HSE06+D3(BJ) run on MoReS3Se (Cm, monoclinic), neutral S-on-Re antisite defect (next to 6 S), 24-atom host supercell finished: electronic density of states near the Fermi level (within about 0.4 eV) = 0.219 states/eV per atom
MACE-MPA-0 (machine-learned potential) run on Ti2Fe (I4/mmm, tetragonal) (remark: without LO-TO splitting) finished: ω_max(Γ) = 317 cm^-1
hybrid DFT (HSE06) run on Sn2Ge3SiN8 (R3m), neutral Sn-on-Ge antisite, 28-atom cell finished: calculated widest gap in the density of states around EF = 2.705 eV, calculated HOMO-LUMO gap = 2.705 eV
HSE06+D3 run on InGeS3 (P-31m, trigonal), ultrathin sheet, 4 layers finished: average nearest-neighbor distance = 2.307 Å, height difference Δz between the highest and lowest atoms = 23.67 Å, average spacing between neighboring layers = 6.768 Å
DFT (PBEsol) run on Ba2NiGe(11-20) (R3m, rhombohedral), 8.5 Å film finished: electronic density of states near the Fermi level (within about 0.2 eV) = 1.050 states/eV per atom
r2SCAN+D3(BJ) run on RuCu3Al4 (P4/mmm, tetragonal), neutral copper-on-ruthenium antisite (CuRu), 32-atom cell, from the pure elements finished: formation energy E_f = 1.1 eV
DFT (PBEsol) run on Cu3Au-type PtNi3, iridium-on-nickel substitution (IrNi), 1 in 24 (remark: doubtful: two programs disagree under PBEsol) finished: total spin moment ms of the cell = 17.46 μB
MEAM (force field) run on Co5Pd2 (C2/m) finished: frequency of the lowest Γ-point optical mode (negative values denote imaginary frequencies) = 109.1 cm^-1
DFT (r2SCAN) run on Hf4Ti15MnNb4N24 (I4mm, tetragonal) finished: a = 6.136 Å, lattice parameter c = 25.95 Å
DFT (r2SCAN) run on TiPd2 (I4/mmm, tetragonal), gold-on-titanium substitution (AuTi), 11.1% Au finished: electronic density of states near the Fermi level (within about 0.4 eV) = 0.557 states/eV per atom
hybrid DFT (HSE06) run on Ba2SrIn (P4/mmm), La substituting for Sr, 1 in 8 finished: electronic density of states near the Fermi level (within about 0.4 eV) = 0.946 states/eV per atom
PET-OMat-S (machine-learned potential) run on BaLaAl2Ge2 (P-3m1, trigonal), nickel-on-aluminum substitution (NiAl), 1 in 8 finished: substitution energy E_sub = -0.3 eV
DFT (PBEsol) run on Zr2Ti2N3(001) (C2/m, monoclinic), 15.3 Å film finished: surface energy γ = 2.2 J m⁻²
DFT (PBEsol) run on ordered HfTe0.5Se3.5 (Pm, monoclinic) finished: calculated bandgap = 0.0 eV
PET-OMat-S (machine-learned potential) run on PbMn2Cl6 (P-31m, trigonal) finished: single-crystal elastic constant C44 = 15.42 GPa, νH = 0.337, longitudinal sound velocity vl (polycrystalline) = 3.702 km s⁻¹, vt (polycrystal) = 1.837 km s⁻¹, elastic Debye temperature θD = 206.5 K
DFT (r2SCAN) run on Y2PbTe4(001) (C2/m, monoclinic), 13.6 Å film finished: calculated bandgap = 0.6 eV
hybrid DFT (HSE06) run on HfNbSn (I4/mmm), (001) surface, 7.6 Å film finished: electronic density of states near the Fermi level (within about 0.2 eV) = 0.469 states/eV per atom
rMS-RPBEl run on InAlBP3(11-20) (P3m1, trigonal), 3.7 Å film (remark: doubtful: it includes the strain energy of another functional's geometry) finished: surface energy γ = 0.2 J m⁻²
GLLB-SC run on PbF3 (Fm-3m, cubic) finished: electron effective mass = 0.54 m_e
optB86b-vdW run on Sc3SeS2 (Immm), (001) surface, 16.7 Å film finished: E_vac − EF = 3.2 eV
SOGGA run on Ti5Al2C3 MAX phase, sodium-on-titanium substitution (NaTi) (site 3 of 3), 1 in 20 finished: electronic density of states near the Fermi level (within about 0.4 eV) = 0.419 states/eV per atom
MACE-MPA-0 (machine-learned potential) run on Fe2Ni5(100) (C2/m, monoclinic), 15.0 Å film finished: surface energy γ = 2.4 J m⁻²
DFT (PBEsol) run on Y2Au2Pb, film with its surfaces parallel to the (100) planes, about 8 Å thick, with Cu for the outermost Au finished: average nearest-neighbor distance = 2.798 Å, height difference Δz between the highest and lowest atoms = 6.094 Å, substituent–host nearest-neighbor distance in the film = 2.654 Å
PET-OMat-S+D3(BJ) (machine-learned potential) run on BaZnCl4 (Pbcn), (001) surface, 6.8 Å film finished: surface energy γ = 0.2 J m⁻²
LDA+U run on NaUO4 (R-3m, rhombohedral), neutral uranium vacancy defect (VU), 24-atom cell finished: total spin moment ms of the cell = 5.349 μB, maximum site-projected spin moment = 0.613 μB
TM run on orthorhombic-II hafnium oxide, gadolinium-on-hafnium substitution (GdHf), 6.25% Gd finished: calculated widest gap in the density of states around EF = 3.376 eV, calculated HOMO-LUMO gap = 0.000 eV; vs expt.: undoped HfO2 (phase not stated): band gap 5.8 eV (approximate)
DFT (r2SCAN) run on ZrMnRhGe (F-43m, cubic) finished: atomic volume = 15 Å^3/atom
HISS run on CrRu2Zn (P4/mmm), (110) surface, 6.1 Å film (remark: doubtful: it includes the strain energy of another functional's geometry) finished: surface energy γ = 3.0 J m⁻²
r2SCAN+rVV10 run on ordered ZnSe0.375Te0.625 (P3m1, trigonal), antimony-on-tellurium substitution (SbTe) (site 5 of 5), 1 in 15 (remark: doubtful) finished: total spin moment ms of the cell = 0.423 μB, maximum site-projected spin moment = 0.079 μB
hybrid DFT (HSE06) run on V5Si (Cmmm, orthorhombic) finished: electronic density of states near the Fermi level (within about 0.2 eV) = 0.496 states/eV per atom
r2SCAN+SOC run on WMoGe2Si2 (Amm2, orthorhombic), neutral germanium-on-silicon antisite (GeSi) (next to 3 Ge, 3 Mo, 2 Si and 2 W), 36-atom cell finished: electronic density of states near the Fermi level (within about 0.4 eV) = 0.152 states/eV per atom
hybrid DFT (HSE06) run on ScPd (Cmcm, orthorhombic) finished: calculated bandgap = 0.0 eV; vs expt.: ScPd (CsCl type, Pm-3m): band gap 0 eV (a metal, no gap)